Si: the Si(001) surface with 2 P and 4 H added, structure 9951cd was studied in PBEsol, where its energy from the start equals -0.41 eV.